{"formula": "*CH3CH2I → *CH2CH2I + *H on Mo(110) predosed with bromine to 5.3 atoms nm⁻²", "case": "1.12 nm² cell", "xc": "optB88-vdW//rev-vdW-DF2", "remark": "the same calculation in rev-vdW-DF2 missed its lab check on clean surfaces' barriers; the layer rearranges into a higher form than its reference, and a lower one may exist; an adsorbed state may be short-lived; the saddle is mainly another motion than the bond's breaking; further bonds break past the saddle", "E_TS − E(separately adsorbed products) [eV]": 0.09}
{"formula": "reaction SiH2Cl2* → SiH2Cl* + Cl* on Si-terminated PtSi(011) (axes b < a < c) precovered with 3.8 CH2CHCH2 per nm²", "case": "1.58 nm² cell", "xc": "RPBE//rev-vdW-DF2", "remark": "the barrier may be too high, as the path starts above the reactants' lowest state; the layer rearranges into a higher form than its reference, and a lower one may exist", "E_TS − E(separately adsorbed products) [eV]": 1.83, "apparent activation energy relative to the gas-phase reactant [eV]": 1.79, "coverage-induced shift of the transition-state energy from its clean-surface value, both relative to the gas phase [eV]": 0.90}
{"formula": "splitting of surface-bound SiH2I2 into surface-bound SiHI2 and H on the Co/Si-terminated (100) face of CoSi already carrying 3.4 CO adsorbates per square nanometer", "case": "1.17 nm² cell", "xc": "RPBE//rev-vdW-DF2", "E_TS − E(separately adsorbed products) [eV]": 0.25, "apparent activation energy relative to the gas-phase reactant [eV]": -0.87}
{"formula": "*CH3OH → *CH2OH + *H on Ru(0001) predosed with fluorine to 11.8 atoms nm⁻²", "case": "1.02 nm² cell", "xc": "optB88-vdW//rev-vdW-DF2", "remark": "the same calculation in rev-vdW-DF2 missed its lab check on clean surfaces' barriers; the layer rearranges into a higher form than its reference, and a lower one may exist; the barrier may be too high, as the path starts above the reactants' lowest state", "E_TS − E(separately adsorbed products) [eV]": 0.13}